DFT results

C10H10N4 (space group P-1, no. 2) | r2SCAN+rVV10 | mean electron mass 3.90 electron masses
Y2Mo2Ge2C (space group C2/m, no. 12) | r2SCAN meta-GGA | interband ε2 (0.5 eV) 35 | interband ε2 (0.75 eV) 31 | interband ε2 (1 eV) 24 | interband ε2 (1.25 eV) 21 | interband ε2 (1.5 eV) 21 | interband ε2 (2 eV) 19
CeCu6O8Br (space group Fm-3m, no. 225) | r2SCAN meta-GGA | theoretical band gap 0.00 eV
TaIrSi (space group F-43m, no. 216) | HSE06 hybrid DFT | theoretical band gap 1.46 eV
Ag4CuCl8 (space group C2/m, no. 12) | HSE06 hybrid DFT | theoretical gap of one spin 1.41 eV
BaS2O7 (space group P-1) | r2SCAN shifted to the HSE06 gap | onset of direct absorption at 1 per μm 8.15 eV | theoretical onset above band gap 1.12 eV | onset of direct absorption at 10 per μm 8.59 eV | direct absorption at 589 nm 0.00 per μm | efficiency of an ideal solar cell 0.5 μm thick by direct absorption 0.0 %
CdBeTe2 (space group P-4m2) | r2SCAN+rVV10 | field gradient Vzz (Cd) -5.21 ×10²¹ V/m² | field gradient's asymmetry (Cd) 0.00 | field gradient Vzz (Be) 0.105 ×10²¹ V/m² | field gradient's asymmetry (Be) 0.00 | quadrupole coupling size (Be) 0.134 MHz | highest NQR line (Be) 0.067 MHz
SrPb2O2Te (space group P21/m, no. 11) | r2SCAN+rVV10 shifted to the HSE06 gap | refractive index at 589 nm (along b) 2.92 | refractive index at 589 nm (at 5° from c) 3.16 | refractive index at 589 nm (nearly perpendicular to the bc plane) 3.82